Simulation summary

Task: estimate the LC-ωPBE-D3(BJ)/SMD//B3LYP-D4 result for the aqueous cleavage of the Ga-N bond of [Ga(OH)3-NH2]⁻ (a cluster model of GaN in an alkali) by H2O2 (keeping its O-O bond) (microsolvated by 3 extra waters, 1 mol/L etchant, metal binds the entering ligand first) (remark: this method missed its lab check; the metal has fewer neighbors than in many solids, so may react far more easily than its film; the metal may hold too few waters; ωB97M-V's barriers on metals are below measured ones).
Answer: free energy of activation ΔG_act (25 °C, max. rise from reactants or any prior minimum) 29.2 kJ/mol and common logarithm of the transition-state theory (TST) rate per bond per second in 1 molar etchant at 25 °C 7.7